Calculations on rhombohedral Cl4 Cu1 Li3 [R3m] with PBEsol yield an elastic constant C13 of 22.13 GPa, an elastic constant C33 of 48.06 GPa, an elastic constant C44 of 6.78 GPa, a Poisson's ratio (Hill average) of 0.378, a longitudinal speed of sound in a polycrystal of 4.290 km/s and a transverse speed of sound in a polycrystal of 1.901 km/s.

With r2SCAN, we obtain for tetragonal Co3 La1 Pu4 [I4/mcm] (remark: doubtful) an elastic constant C13 of 21.23 GPa, an elastic constant C33 of 80.35 GPa, an elastic constant C44 of 4.81 GPa, a largest spin moment on one atom of 4.849 μB, a Poisson's ratio (Hill average) of 0.408 and a longitudinal speed of sound in a polycrystal of 2.233 km/s.